First-principles data

According to r²SCAN+rVV10, RbHg3Br7 in C2/m has a ρ of 5.93 g/cm³, a formation energy ΔEcp relative to the most competing phases of 24 meV per atom and a cohesive energy per atom of 2.02 eV/atom.
At the HSE06 level, antiperovskite Sr3GeO in Pnma, #62 shows a p-type Fermi surface complexity factor calculated with the HSE06 hybrid functional of 1.4, a smallest eigenvalue of the HSE06 hole effective mass tensor of 0.27 m_0, a maximum effective mass of holes over all directions with the HSE06 hybrid functional of 0.34 m_0, a HSE06 minimum direct VB1–VB2 splitting near the VBM of 0.02 eV, an assured p-type complexity factor at the HSE06 level of 1.4 and an assured hole DOS mass mdh calculated with the HSE06 hybrid functional of 0.38 m_0.
At the r²SCAN+rVV10 level, CoPSe in Pbca, #61 shows a computed smallest direct gap of 1.12 eV.
At the HSE06 level, ZnCa2Se2S in Cmc21, #36 shows a ΔEf of -1.66 eV/atom.
At the r2SCAN level, the Zr2Hf3Sc(11-21) surface in P-62m, #189 shows a surface energy σ of 1.81 J m⁻².
According to r²SCAN+rVV10, Cu2SiTe3 in Cmc21, #36 has a net magnetization of 0.00 μB per atom.
At the r2SCAN level, CaLi2Br4 in Cmmm, #65 shows a ρ of 3.40 g/cm³, a formation energy ΔEcp relative to the most competing phases of 30 meV per atom and a cohesive energy per atom of 3.47 eV/atom.
At the r2SCAN level, Ag6TlF12 in R-3, #148 shows a computed bandgap energy of 0.11 eV.
According to derived from AMSET without the carriers' screening of phonons (r²SCAN's bands fitted to HSE06's, with spin-orbit coupling), and from the phonons' Boltzmann equation (r²SCAN+rVV10), InBi3S6 in R3m, #160 has a maximum p-type thermoelectric figure of merit at 600 K (κL scaled from 300 K) of 0.156.
At the r2SCAN level, RuMg8 in I4/mmm, #139 shows a ρ of 2.70 g/cm³, a formation energy ΔEcp relative to the most competing phases of 47 meV per atom, a cohesive energy per atom of 2.21 eV/atom and an electronic density of states at the Fermi level N(EF) of 0.29 per eV per atom.
According to r²SCAN+rVV10, Cu3Sr4Si in P-6m2, #187 has a net magnetization of 0.00 μB per atom.
At the derived from AMSET without the carriers' screening of phonons (r²SCAN's bands fitted to HSE06's, with spin-orbit coupling), and from the phonons' Boltzmann equation (r²SCAN) level, Zn2Ba2Sb2O in P63/mmc, #194 shows a maximum p-type thermoelectric figure of merit at 600 K (κL scaled from 300 K) of 0.2063.
According to an independent-particle absorption spectrum (r²SCAN+rVV10, shifted to G0W0's gap), Ca3SbN in Pm-3m, #221 has a threshold energy hν for an absorption coefficient of 1 per micron of 1.47 eV, a zero-frequency birefringence at the independent-particle level of 0.000, a polarization-dependent absorption edge shift of 0.00 eV, a long-wavelength refractive index (IPA) of 2.75, a high-frequency dielectric constant ε∞ in the independent-particle approximation of 7.55 and a computed blueshift of the optical absorption onset from the electronic band gap of 0.01 eV.
At the r2SCAN level, In2V2O7 in C2/m shows an atomic volume of 13.3 Å³/atom.
According to r²SCAN, with independent particles, Ca2RuIrO6 in C2/m has an extinction coefficient κ of the film at a wavelength of 248 nm of 0.61 and a Re(ñ) of the film at 248 nm of 2.52.
At the Boltzmann equation in r²SCAN+U level, TiGe2O6 in C2/c, #15 shows a relative contribution of phonon coherences to the lattice thermal conductivity at room temperature (BTE, r2SCAN+U) of 15.16 %, a κ_lat anisotropy ratio (max/min) at room temperature from BTE calculations using r2SCAN with a Hubbard U correction of 1.96, a smallest principal value of the lattice thermal conductivity tensor at room temperature from the Boltzmann transport equation with r²SCAN+U of 2.27 W/(m·K), a mean relative phonon linewidth at room temperature (BTE, r2SCAN+U) of 2.89 % and an average lattice thermal conductivity at room temperature from the Boltzmann transport equation with r2SCAN+U of 3.09 W/(m·K).
According to r²SCAN+rVV10, the Sr5Si7(10-10) surface in P-62m, #189 has an electron work function of 3.46 eV.
According to Boltzmann equation in r²SCAN+U, Nb2Mg3O8 in C2/c, #15 has a relative contribution of phonon coherences to the lattice thermal conductivity at room temperature (BTE, r2SCAN+U) of 12.00 %, a κ_lat anisotropy ratio (max/min) at room temperature from BTE calculations using r2SCAN with a Hubbard U correction of 1.49, a smallest principal value of the lattice thermal conductivity tensor at room temperature from the Boltzmann transport equation with r²SCAN+U of 4.61 W/(m·K), a mean relative phonon linewidth at room temperature (BTE, r2SCAN+U) of 1.70 % and a r2SCAN+U direction-averaged lattice thermal conductivity κL at room temperature of 5.59 W/(m·K).
According to r²SCAN+rVV10, CoTcLa6 in P21/m, #11 has an atomic volume of 29.8 Å³/atom.
According to AMSET without the carriers' screening of phonons (r²SCAN's bands fitted to HSE06's, with spin-orbit coupling), AlGaSb2 in P-4m2, #115 has a Seebeck coefficient calculated with AMSET at 600 K and an electron concentration of 10¹⁹ cm⁻³ of -223 uV/K, a 1/τ_POP (electrons, pure crystal, 600 K) of 10.7 per ps, a Fröhlich scattering fraction for electrons in the impurity-free crystal at 600 K of 78 % and an electrical conductivity σ calculated with AMSET for 10¹⁹ cm⁻³ electron doping at 600 K of 643 S/cm.
According to G0W0@r²SCAN, with spin-orbit coupling where it matters, averaged at 300 K, over all directions, GaSbTe in Pnma, #62 has a G0W0 avg. electron mass m* of 0.239 m_0.
According to TASK, InNa3O3 in P-1, #2 has a computed difference between the minimum direct gap and the fundamental gap with the TASK functional of 0.00 eV.
According to r2SCAN, La3YTi4O14 in R-3m has a ρ of 5.53 g/cm³, a formation energy ΔEcp relative to the most competing phases of 50 meV per atom and a cohesive energy per atom of 6.98 eV/atom.
At the r²SCAN+rVV10 level, the ZnNa2GeO4(011) surface in Pc, #7 (remark: may be polar) shows a surface energy σ of 0.90 J m⁻².